{"compound": "tetragonal intermetallic Ag4Cu", "space_group": "No. 129", "system": "(110) face, film 8.1 angstroms in thickness", "method": "DFT (r2SCAN)", "remark": "doubtful", "density of states within about 0.2 eV of the Fermi energy [states/eV per atom]": 0.229}
{"compound": "Mn3Se4Te2", "space_group": "P3m1", "system": "neutral Se vacancy (site 1 of 4), 36-atom cell, from the pure elements", "method": "rVV10", "E_form [eV]": 1.36}
{"compound": "rhombohedral intermetallic IrRh2Pt", "space_group": "No. 166", "system": "(11-20) face, film 12.2 angstroms in thickness", "method": "DFT-LDA", "density of states within about 0.2 eV of the Fermi energy [states/eV per atom]": 1.491}
{"compound": "rhombohedral vanadium iron gallium selenide V3FeGaSe8", "space_group": "No. 160", "system": "neutral Vac_{V}, relative to the pure elements, supercell of 26 atoms", "method": "DFT (PBEsol)", "remark": "doubtful", "E_form [eV]": 2.84}
{"compound": "cubic Fr2LiYAt6", "space_group": "No. 225", "system": "S_{At}, sublattice concentration 1/24", "method": "DFT (PBEsol)", "computed largest spacing between adjacent energy levels near the Fermi level [eV]": 2.491, "computed E_gap (HOMO-LUMO) [eV]": 0.000}
{"compound": "tetragonal intermetallic Sc4Pd5Ag", "space_group": "No. 123", "system": "(110) face, film 9.3 angstroms in thickness", "method": "MS0", "computed band gap [eV]": 0.00}
{"compound": "strontium trisulfide", "system": "(100) thin film, approx. thickness 13 Å, Te instead of the outermost S", "method": "sX-LDA", "E_vac − E_CBM [eV]": 4.03}
{"compound": "hexagonal intermetallic CaNb6Sn6", "space_group": "No. 191", "method": "DFT (r2SCAN)", "density of states within about 0.4 eV of the Fermi energy [states/eV per atom]": 0.479}
{"compound": "monoclinic Ga2AlB2P5", "space_group": "No. 8", "method": "DFT (r2SCAN)", "E_onset (α = 10 μm⁻¹) [eV]": 3.281, "reflectivity at 589 nm [%]": 29.68, "real part of the complex refractive index at 589 nm": 3.394, "k at 589 nm": 0.023, "real part of the complex refractive index at 193 nm": 1.907, "k at 193 nm": 3.224}
{"compound": "PbO2", "space_group": "Pnma", "system": "Ru substituting for Pb, 1 in 8", "method": "hybrid DFT (HSE06)", "density of states within about 0.4 eV of the Fermi energy [states/eV per atom]": 0.152}
{"compound": "Ge6Si5C3", "space_group": "Cm", "system": "P substituting for C (next to 4 Ge), 1 in 6", "method": "DFT-LDA", "remark": "doubtful: it includes the strain energy of another functional's geometry", "energy of substitution [eV]": -1.41}
{"compound": "tetragonal Ni6GeTe2", "space_group": "No. 107", "system": "S_{Te} (8-fold site), sublattice concentration 1/8", "method": "DFT (PBEsol)", "energy of substitution [eV]": -0.34}
{"compound": "tetragonal intermetallic ZrNbMn2", "space_group": "No. 123", "method": "DFT (PBEsol)", "density of states within about 0.2 eV of the Fermi energy [states/eV per atom]": 0.803, "mean magnitude of the group velocity on the Fermi surface [10⁵ m/s]": 3.790, "near-E_F spin polarization [%]": -22.05, "maximum spin magnetic moment on a single atom [μB]": 0.316}
{"compound": "tetragonal magnesium gold gallium selenide Mg2AuGaSe4", "space_group": "No. 121", "method": "DFT (r2SCAN)", "ΔE_f [eV/atom]": -0.92}
{"compound": "orthorhombic yttrium iridium germanide YIrGe", "space_group": "No. 62", "system": "(110) face, film 7.2 angstroms in thickness", "method": "hybrid DFT (HSE06)", "computed band gap [eV]": 0.00}
{"compound": "rhombohedral intermetallic Sc4Rh2CoPd", "space_group": "No. 166", "system": "neutral Co_{Pd}, periodic cell with 32 atoms", "method": "hybrid DFT (HSE06)", "near-E_F spin polarization [%]": 33.61, "maximum spin magnetic moment on a single atom [μB]": 1.723}
{"compound": "intermetallic Ti4IrCu", "system": "(110) thin film, approx. thickness 8 Å, Li instead of the outermost Cu", "method": "DFT (r2SCAN)", "density of states within about 0.2 eV of the Fermi energy [states/eV per atom]": 0.803, "near-E_F spin polarization [%]": 10.45, "maximum spin magnetic moment on a single atom [μB]": 1.147}
{"compound": "orthorhombic intermetallic Ba2CuGa7", "space_group": "No. 21", "method": "DFT (r2SCAN)", "density of states within about 0.4 eV of the Fermi energy [states/eV per atom]": 0.337}
{"compound": "rock-salt TiN", "space_group": "Fm-3m", "method": "vdW-DF-cx", "density of states within about 0.4 eV of the Fermi energy [states/eV per atom]": 0.408}
{"compound": "Y3Ag2Al", "space_group": "P4/mmm", "system": "(110) surface, 10.1 Å film", "method": "SOGGA", "work function φ [eV]": 3.41}
{"compound": "D011 nickel trialuminide", "system": "(001) face, film 9.6 angstroms in thickness", "method": "DFT (r2SCAN)", "work function φ [eV]": 4.07}
{"compound": "orthorhombic copper germanium telluride", "space_group": "No. 44", "system": "Cd_{Cu}, 25% Cd-doped", "method": "DFT (r2SCAN)", "unit-cell edge length a [Å]": 4.546, "unit cell dimension b [Å]": 12.79, "unit-cell parameter c [Å]": 5.898, "mean dopant–neighbour distance over the 4 closest atoms [Å]": 2.836, "lattice volume change on a per-atom basis [%]": 6.549}
{"compound": "hexagonal intermetallic SrHg3", "space_group": "No. 194", "system": "(0001) face, film 7.6 angstroms in thickness", "method": "DFT (PBEsol)", "γ_surf [J/m^2]": 0.58}
{"compound": "YNbIr2Sb2", "space_group": "Pmn21", "method": "DFT (r2SCAN)", "atomic volume [Å³/atom]": 21.5}
{"compound": "hexagonal zirconium cobalt carbide ZrCoC", "space_group": "No. 189", "system": "(10-10) face, film 20.6 angstroms in thickness", "method": "r2SCAN+rVV10", "work function φ [eV]": 3.42}
{"compound": "CaF2-type uranium dinitride", "system": "(111) face, film 9.0 angstroms in thickness", "method": "hybrid DFT (HSE06)", "computed band gap [eV]": 1.69}
{"compound": "monoclinic AgHg2GaSe3S", "space_group": "No. 8", "method": "PET-OMat-S (machine-learned potential)", "S-wave velocity of the polycrystalline material [km/s]": 1.574, "θ_D from elastic constants [K]": 175.0}
{"compound": "tetragonal Ti2Co2Ni2GaAl", "space_group": "No. 115", "system": "neutral V_{Ti} (site 2 of 2), relative to the pure elements, supercell of 32 atoms", "method": "DFT (r2SCAN)", "E_form [eV]": 3.45}
{"compound": "RbMnO4", "space_group": "Pnma", "system": "(001) surface, 3.8 Å film", "method": "hybrid DFT (HSE06)", "computed E_g^dir [eV]": 3.783}
{"compound": "Y4RhNi", "space_group": "C2/c", "system": "(010) surface, 13.1 Å film", "method": "hybrid DFT (HSE06)", "work function φ [eV]": 2.88}
{"compound": "monoclinic GaAlBAs2P", "space_group": "No. 5", "method": "DFT (PBEsol)", "remark": "doubtful: it relaxed to a cell whose proportions differ from the given one's by over 8%", "atomic volume [Å³/atom]": 18.6}
{"compound": "orthorhombic Bi2Se2Te", "space_group": "No. 71", "system": "(100) face, film 10.6 angstroms in thickness", "method": "DFT (r2SCAN)", "ionization energy [eV]": 5.19}